Formula  Space group  Case  Functional  Result
NaZnHP2O7  P-1  -  r²SCAN  mean Bader basin volume (Na) 8.9 Å³; mean Bader basin volume (Zn) 8.9 Å³; mean Bader basin volume (H) 1.1 Å³; mean Bader basin volume (P) 2.8 Å³; mean Bader basin volume (O) 14.9 Å³
orthorhombic PdBaS2  Cmcm, No. 63  -  r2SCAN+rVV10  elastic constant (C44) 15.1 GPa; elastic constant (C55) 12.2 GPa; elastic constant (C66) 31.7 GPa
tetragonal Ir5RuFe4  P4/mmm, No. 123  Mössbauer signal from 99Ru nuclei  r²SCAN  isomer shift against Ru metal (Ru) -0.14 mm/s
orthorhombic ZnCu2  Cmmm, No. 65  -  r²SCAN  wavelength (dip in reflectance) 460 nm; reflectance (dip in reflectance) 44 %
rhombohedral IrNiBa2  R3m, No. 160  -  r2SCAN+rVV10  interband ε2 (0.5 eV) 18; interband ε2 (0.75 eV) 18; interband ε2 (1 eV) 18; interband ε2 (1.25 eV) 23; interband ε2 (1.5 eV) 19; interband ε2 (2 eV) 13
rhombohedral RhK2Te3O12  R-3m, No. 166  -  r²SCAN  field gradient Vzz (K) 0.35 ×10²¹ V/m²; field gradient's asymmetry (K) 0.22; quadrupole coupling size (K) 0.512 MHz; highest NQR line (K) 0.258 MHz; field gradient Vzz (Rh) -16.4 ×10²¹ V/m²; field gradient's asymmetry (Rh) 0.15
trigonal Mn2PbO6  P-31m, No. 162  -  HSE  calculated band gap 2.2 eV
monoclinic ScYNa2Te4  P2/m, No. 10  -  r2SCAN with spin–orbit coupling  valence spin splitting 0.00 meV; valence spin splitting coefficient α 0.00 eV Å; conduction spin splitting 0.00 meV; conduction spin splitting coefficient α 0.00 eV Å